Computed values

r2SCAN+rVV10 on r2SCAN geometries run on GeTe in R3m, cleavage on the (0001) plane, polar rhombohedral structure, cut between atomic planes 2.24 Å apart, with Ge outermost on one side and Te on the other (remark: not checked against measurements) finished: σ_max of the rigid traction–separation curve (estimated at the r²SCAN peak position) = 3.51 GPa